formula & space group & functional & result \\
\hline
As1 In1 Se3 Zn1 & Pmn2$_{1}$ & DFT-HSE06 & computed lowest direct bandgap 0.78 eV; computed E$_{gap}$ with SO coupling 0.73 eV \\
Ga10 Se13 & R3 & DFT-HSE06 & computed lowest direct bandgap 2.44 eV; computed E$_{gap}$ with SO coupling 2.37 eV \\
GeS2 & I-4 & DFT-HSE06 & computed lowest direct bandgap 3.72 eV \\
Be1 Ca16 La7 O48 Sb8 & P1 & r²SCANh & computed lowest direct bandgap 1.68 eV; crystallographic density D$_{x}$ 5.07 g/cm^3; formation energy ΔE$_{cp}$ relative to the most competing phases 82 meV/atom \\